When tetragonal ZnCd₂Hg₂Te₅ (I4̄m2) is calculated with r2SCAN+rVV10 and r2SCAN, the wavenumber of the most intense infrared band is 115 cm⁻¹, the IR intensity of the most intense mode is 459 km/mol, the combined IR intensity of all vibrational modes is 1422 km/mol and the highest polar LO phonon frequency is 181 cm⁻¹.